{"formula": "BaCaS4Si", "sg": "P21/m, no. 11", "case": "(10-1) face, terminated by Ca over 3 S", "xc": "r2SCAN+rVV10", "Δz of surface Ca (positive away from the slab center) [Å]": -0.31}
{"formula": "MoSe8W3", "sg": "P-6m2, no. 187", "case": "(0001) face, terminated by Se over Mo, from the bulk band edges", "xc": "r2SCAN+rVV10", "E_vac − E_VBM [eV]": 5.09}
{"formula": "BCl2KO3Zn2", "sg": "R32, no. 155", "case": "Zn-site Pm (Pm_Zn), growth conditions most conducive to defect formation", "xc": "r2SCAN with HSE06 band edges", "remark": "further charges may be stable", "defect formation energy at the valence band maximum (q = +1) [eV]": -1.45}
{"formula": "La4GeBiTe2", "sg": "P2/m", "case": "(111) surface, ending in La over La2GeBiTe2", "xc": "r2SCAN+rVV10", "direction-averaged surface stress (tensile positive) [N/m]": 0.8}
{"formula": "Ga2O6Ti7", "sg": "C2/m, no. 12", "case": "(100) face, terminated by O over Ti", "xc": "r²SCAN", "direction-averaged surface stress (tensile positive) [N/m]": -1.8}
{"formula": "Se2Yb", "sg": "P4/nmm, no. 129", "case": "(100) face, terminated by a half-occupied layer of Se2Yb over Se2Yb", "xc": "r²SCAN", "WF [eV]": 4.64}
{"formula": "U2O2Cl5", "sg": "Cmmm", "case": "(010) surface, ending in half a plane of Cl over 2 Cl", "xc": "r²SCAN", "Δz of surface Cl (positive away from the slab center) [Å]": 0.00}
{"formula": "rock-salt HK", "case": "K-site Cd (Cd_K)", "xc": "r2SCAN with HSE06 band edges", "remark": "further charges may be stable", "(+/-) level relative to the valence band maximum [eV]": 2.97, "(+/-) level's depth below the conduction band minimum [eV]": 1.53}